{"compound": "α-germanium telluride", "system": "Si-on-Ge substitution (Si_Ge)", "method": "r²SCAN+rVV10 with HSE06 band edges", "remark": "this method missed its lab check", "sole stable charge state [e]": 0.00}